Calculated properties

P4mm PbTiO3(100) on F-43m GaP(110)
functional: r2SCAN+rVV10
W_sep: 0.72 J/m²
shortest interatomic distance across the interface: 1.95 Å
interface dipole Δ: -0.30 eV

Cmcm BaPd(010) on P-4m2 InGaP2(001) [zincblende (100)]
functional: r2SCAN+rVV10
remark: this method failed a lab check: work of separation
W_sep: 1.35 J/m²

F-43m CdS(110) on P-4m2 AlGaAs2(100) [zincblende (110)], fit 3
functional: r2SCAN+rVV10
W_sep: 0.77 J/m²
shortest interatomic distance across the interface: 2.27 Å
interface dipole Δ: 0.00 eV

Pca21 PtGeSe(010) on Pnma SrZrO3(010)
functional: r2SCAN+rVV10
W_sep: 0.59 J/m²
shortest interatomic distance across the interface: 2.98 Å
interface dipole Δ: -0.24 eV

Pbcn W2C(010) on F-43m GaP(110)
functional: r2SCAN+rVV10
remark: this method failed a lab check: work of separation
W_sep: 2.82 J/m²

Im-3m Mo(110) on Fm-3m Rh2P(110)
functional: r2SCAN+rVV10
W_sep: 4.37 J/m²
shortest interatomic distance across the interface: 2.58 Å
work function of the film minus that of the substrate: -0.23 eV

film of NiAl(111) [Pm-3m] on InSe(0001) [R3m]
functional: r2SCAN+rVV10
remark: this method failed a lab check: work of separation
W_sep: 1.25 J/m²

film of Al4CO4(110) [Cmc21] on YAlO3(110) [Pnma]
functional: r2SCAN+rVV10
W_sep: 2.17 J/m²
shortest interatomic distance across the interface: 1.76 Å
interface dipole Δ: 0.30 eV

Mo(110) coating on ilmenite-structured MgTiO3(10−14)
functional: r2SCAN+rVV10
remark: this method failed a lab check: a work of adhesion's change between two substrates
W_sep: 1.62 J/m²
min(W_sep, 2γ_metal): 1.62 J/m²
wetting angle θ: 121 deg

film of LaZn(110) [Pm-3m] on NdZn(110) [Pm-3m]
functional: r2SCAN+rVV10
W_sep: 2.10 J/m²
shortest interatomic distance across the interface: 3.15 Å
work function of the film minus that of the substrate: -0.28 eV

Fm-3m DyH2(111) on F-43m CdSe(110)
functional: r2SCAN+rVV10
remark: this method failed a lab check: work of separation
W_sep: 1.06 J/m²

Pm-3m Ni3Ge(111) on I4/mmm VNi3(112)
functional: r2SCAN+rVV10
W_sep: 4.87 J/m²
shortest interatomic distance across the interface: 2.45 Å
work function of the film minus that of the substrate: -0.09 eV

film of Ni2Si(100) [Pnma] on CaF2(111) [Fm-3m]
functional: r2SCAN+rVV10
remark: this method failed a lab check: work of separation
W_sep: 1.06 J/m²

film of CaO(100) [Fm-3m] on MgSe2(100) [Pa-3]
functional: r2SCAN+rVV10
W_sep: 0.39 J/m²
shortest interatomic distance across the interface: 3.12 Å
interface dipole Δ: -0.53 eV

Pmn21 WTe2(001) on P-1 HfZrO4(110) [baddeleyite (110)]
functional: r2SCAN+rVV10
remark: this method failed a lab check: work of separation
W_sep: 0.42 J/m²

P-4m2 Ga2AsP(112) [zincblende (110)] on F-43m SiC(110)
functional: r2SCAN+rVV10
W_sep: 2.34 J/m²
shortest interatomic distance across the interface: 1.98 Å
interface dipole Δ: -0.44 eV

film of Ag(111) [Fm-3m] on Sc5Ge3(0001) [P63/mcm]
functional: r2SCAN+rVV10
W_sep: 2.27 J/m²
shortest interatomic distance across the interface: 2.62 Å
work function of the film minus that of the substrate: 1.93 eV

Ni(001) coating on C(0001) (graphite type)
functional: r2SCAN+rVV10
remark: this method failed its lab check
W_sep: 0.65 J/m²
min(W_sep, 2γ_metal): 0.65 J/m²
wetting angle θ: 141 deg
lab value: Ni on C (graphite): work of adhesion = 2.63 J/m² (1823 K, liquid metal, contact angle)

film of FePt(001) [P4/mmm] on BaO(100) [Fm-3m]
functional: r2SCAN+rVV10
remark: this method failed a lab check: work of separation
W_sep: 1.43 J/m²

film of TaP(101) [I41md] on CuAl(10-1) [C2/m]
functional: r2SCAN+rVV10
W_sep: 2.65 J/m²
shortest interatomic distance across the interface: 2.24 Å
work function of the film minus that of the substrate: 0.24 eV

film of CrN(100) [Fm-3m] on MgF2(101) [P42/mnm]
functional: r2SCAN+rVV10
W_sep: 1.02 J/m²
shortest interatomic distance across the interface: 2.05 Å
interface dipole Δ: 0.05 eV

Pnma MoO3(100) on Cmce P(010)
functional: r2SCAN+rVV10
W_sep: 0.26 J/m²
shortest interatomic distance across the interface: 2.96 Å
interface dipole Δ: 1.74 eV

film of Nb5B6(010) [Cmmm] on GaN(100) [F-43m]
functional: r2SCAN+rVV10
remark: this method failed a lab check: work of separation
W_sep: 5.57 J/m²

P-6m2 MoC(11-20) on P63/mmc LiNbO2(0001)
functional: r2SCAN+rVV10
remark: this method failed a lab check: work of separation
W_sep: 1.67 J/m²

film of InP(110) [F-43m] on GaSb(110) [F-43m]
functional: r2SCAN+rVV10
W_sep: 1.52 J/m²
shortest interatomic distance across the interface: 2.37 Å
interface dipole Δ: 0.08 eV

film of Nd(0001) [P63/mmc] on VIr3(111) [Pm-3m]
functional: r2SCAN+rVV10
W_sep: 3.88 J/m²
shortest interatomic distance across the interface: 2.77 Å
work function of the film minus that of the substrate: -2.19 eV

Pb(111) coating on rock salt-structured CaO(110)
functional: r2SCAN+rVV10
remark: this method failed a lab check: a work of adhesion's change between two substrates
W_sep: 0.90 J/m²
min(W_sep, 2γ_metal): 0.90 J/m²
wetting angle θ: 22 deg

Cu3Au(111) coating on BaO-terminated cubic perovskite-structured BaSnO3(001)
functional: r2SCAN+rVV10
remark: this method failed a lab check: a work of adhesion's change between two substrates
W_sep: 0.86 J/m²
min(W_sep, 2γ_metal): 0.86 J/m²
wetting angle θ: 118 deg

film of TiRu(110) [Pm-3m] on Sr3BiN(110) [Pm-3m]
functional: r2SCAN+rVV10
remark: this method failed a lab check: work of separation
W_sep: 1.10 J/m²

film of TiO2(100) [P42/mnm] on CaO2(001) [I4/mmm]
functional: r2SCAN+rVV10
W_sep: 0.51 J/m²
shortest interatomic distance across the interface: 1.94 Å
interface dipole Δ: 1.20 eV

film of Sb(01-15) [R-3m] on La2Si2O7(100) [P21/c]
functional: r2SCAN+rVV10
remark: this method failed a lab check: work of separation
W_sep: 0.33 J/m²

film of Ga(111) [Cmce] on WS2(0001) [P63/mmc]
functional: r2SCAN+rVV10
remark: this method failed a lab check: work of separation
W_sep: 0.43 J/m²